First-principles data

formula; case; theory; remark; A_iso(¹⁷⁷Hf) [MHz]; ¹⁷⁷Hf dipolar HFC A_dip (A∥ = A_iso + 2A_dip) [MHz]
monoclinic hafnium oxide; N-Zr pair (N_O–Zr_Hf), charge +2, spin 1/2, on the O site with 3 Hf at a mean 2.08 Å, about C1 symmetry, nucleus: Hf with 7 O at 2.03 to 2.26 Å, 3.1 Å from the atom with the most spin; PBEsol on HSE06 geometries; the isotropic part lacks core polarization; 27.6; 3.11